[GGA-PBEsol] HfVGe2 [Imm2]: density of states within about 0.2 eV of the Fermi level = 0.880 states/eV per atom, mean Fermi velocity = 2.365 10⁵ m/s, shear modulus (Hill average) = 26.63 GPa, Young's modulus (Hill average) = 74.76 GPa, Drude plasma energy (mean over directions) = 3.095 eV, resistivity times mean free path, ρλ (mean over directions) = 15.97 10⁻¹⁶ Ω m²
[GGA-PBEsol] Li2Sc2STe3 [C2], cell parameters taken from Li2In2STe3: static dielectric constant = 8.7
[HSE06+BSE] Ba2SrV2O8 [R-3m]: binding energy of the lowest direct exciton = 1.980 eV, energy of the lowest bright exciton = 4.048 eV, refractive index at 589 nm with excitons = 1.992
[MACE-MPA-0 (machine-learned potential)] ZrAgAl [P-6m2], -1.5% uniaxial deformation along [0001]: lowest optical phonon at the zone centre (negative if imaginary) = 93.39 cm⁻¹